Calculated properties

Task: estimate the DFT (r2SCAN) result for Bi₃NZr [#10] (wavelength: 633, thickness: 10).
Answer: mean absorption cross section per unit volume of a small sphere in water at wavelengths from 400 to 700 nm 8.7 μm² per μm³, mean absorption cross section per unit volume of a small sphere in water at wavelengths from 700 to 1350 nm 2.3 μm² per μm³ and ⟨ε_2^inter⟩ (λ = 800–2500 nm) 62.2

Task: estimate the DFT (r2SCAN) result for CoFe₃Pa₂ [#63] (wavelength: 633, thickness: 10).
Answer: mean absorption cross section per unit volume of a small sphere in water at wavelengths from 400 to 700 nm 8.7 μm² per μm³, mean absorption cross section per unit volume of a small sphere in water at wavelengths from 700 to 1350 nm 2.9 μm² per μm³ and ⟨ε_2^inter⟩ (λ = 800–2500 nm) 59.4